Within optB88-vdW, SrCa2Br6 in P-31m is found to have a net spin moment of 0.0 μB/atom.

Within r2SCAN, LiBe2BO4 in Pmn2_1 is found to have a net spin moment of 0.0 μB/atom.

Cs2TlTaS4 in Aem2 was studied in r2SCAN+rVV10, where its net spin moment equals 0.0 μB/atom.

RbAgCdTe2 in I-4m2 was studied in PBEsol, where its net spin moment equals 0.0 μB/atom.

Within r2SCAN, Na3CoFeO4 in C2 is found to have a net spin moment of 0.0 μB/atom.

Ru2HfIn in Fm-3m was studied in r2SCAN, where its net spin moment equals 0.0 μB/atom.

Within rev-vdW-DF2, NaGe2Cl5 in C2 is found to have a net spin moment of 0.0 μB/atom.

Within PBE, BeAl2S4 in Fd-3m is found to have a net spin moment of 0.0 μB/atom.

potassium cadmium trichloride in R-3m was studied in vdW-DF3-opt2, where its net spin moment equals 0.0 μB/atom.

Ti2Ni3 in I4/mmm was studied in r2SCAN, where its net spin moment equals 0.0 μB/atom.

Ba10Tb6O15I8 in P2/m was studied in r2SCAN+rVV10 (remark: 4f moments left out), where its net spin moment equals 0.0 μB/atom.

Within r2SCAN+rVV10, CsBi2O3I in R3m is found to have a net spin moment of 0.0 μB/atom.

LuOsBe in P6_3/mmc was studied in r2SCAN, where its net spin moment equals 0.0 μB/atom.

Within r2SCAN, ScMoN3 in Pnma is found to have a net spin moment of 0.0 μB/atom.

antiperovskite Fe3CuN was studied in r2SCAN, where its net spin moment equals 1.6 μB/atom.

cadmium selenide in Cmcm was studied in r2SCAN+rVV10, where its net spin moment equals 0.0 μB/atom.

Ca122 in I4/mmm was studied in r2SCAN, where its net spin moment equals 0.0 μB/atom.

BaBe2P2 in P-3m1 was studied in PBE, where its net spin moment equals 0.0 μB/atom.

Within r2SCAN+rVV10, indium(I) chloride in Fm-3m is found to have a net spin moment of 0.0 μB/atom.

Within r2SCAN, Li4CrS2Br3 in P-3m1 is found to have a net spin moment of 0.3 μB/atom.

Within r2SCAN, U2RuIr5 in P4/mmm is found to have a net spin moment of 0.0 μB/atom.

Within PBE+U, Mg2NiFeO4 in Cc is found to have a net spin moment of 0.2 μB/atom.

Within r2SCAN, Ca2VO4 in I4/mmm (remark: the magnetic order is undecided) is found to have a net spin moment of 0.0 μB/atom.

Bi2MgHgS5 in C2/m was studied in r2SCAN, where its net spin moment equals 0.0 μB/atom.